Calculated properties

hybrid DFT (HSE06) gives MgZnZrTiN4 in P2/m (remark: doubtful: the cell and its end members may not have kept one structure) a mixing energy relative to Mg2ZrTiN4 and Zn2ZrTiN4 in the P2/m structure of -9.790 meV atom⁻¹.